thermal molybdenum ALD on Mo(110) with allyl(cyclopentadienyl)molybdenum dicarbonyl followed by CH3CH(CH3)OH, doses: 10 Pa for 2 s then 100 Pa for 10 s, with 5 s purges
functional: a mean-field microkinetic model on optB88-vdW//rev-vdW-DF2 (worse than guessing on published processes)
remark: this model missed its lab check; the precursor already loosens a ligand as it lands; the model has no sink for the precursor's carbon, so any that stays limits growth; no growth of Mo, with solid C favoured; that may be false, as this functional puts deposition too far uphill
net number of Mo atoms deposited per unit area per cycle at 100 °C: 0.00 atoms/nm²
net number of Mo atoms deposited per unit area per cycle at 200 °C: 0.00 atoms/nm²
net number of Mo atoms deposited per unit area per cycle at 300 °C: 0.00 atoms/nm²
net number of Mo atoms deposited per unit area per cycle at 400 °C: 0.00 atoms/nm²